Calculated properties

PBEsol gives tetragonal MnAlSi (space group P4/nmm, #129) a formation energy from the elements of -0.5 eV/atom.
r2SCAN gives rhombohedral ScTaB3H (space group R-3m, #166) a formation energy from the elements of -0.8 eV/atom.